Calculated properties

monoclinic Ba2PH in P21/c by r2SCAN+rVV10 => elastic modulus c46 -2.7 GPa
monoclinic BaZnV2O7 in P21/c by r2SCAN => elastic modulus c11 111 GPa, elastic modulus c12 55.7 GPa, elastic modulus c13 13.0 GPa, elastic modulus c22 118 GPa, elastic modulus c23 36.1 GPa, elastic modulus c33 71.0 GPa
CsSr2Nb3O10 in P4/mmm by r2SCAN => elastic modulus c11 282 GPa, elastic modulus c12 45.1 GPa, elastic modulus c13 51.4 GPa, elastic modulus c33 104 GPa, elastic modulus c44 31.4 GPa, elastic modulus c66 73.2 GPa
monoclinic TiTa2Te4 in C2/m by r2SCAN => elastic modulus c11 126 GPa, elastic modulus c12 35.2 GPa, elastic modulus c13 31.5 GPa, elastic modulus c22 123 GPa, elastic modulus c23 53.1 GPa, elastic modulus c33 164 GPa
melilite-type La2Be2GeO7 by r2SCAN => elastic modulus c11 263 GPa, elastic modulus c12 113 GPa, elastic modulus c13 96.1 GPa, elastic modulus c33 235 GPa, elastic modulus c44 70.9 GPa, elastic modulus c66 84.7 GPa
ZrCrSi2 in Pbam by r2SCAN => elastic modulus c11 267 GPa, elastic modulus c12 45.4 GPa, elastic modulus c13 67.7 GPa, elastic modulus c22 258 GPa, elastic modulus c23 77.8 GPa, elastic modulus c33 330 GPa
orthorhombic SrCaZn3 in Cmcm by r2SCAN => elastic modulus c44 12.8 GPa, elastic modulus c55 22.7 GPa, elastic modulus c66 19.2 GPa
SrAu4Al4 in I4/m by r2SCAN => elastic modulus c16 3.9 GPa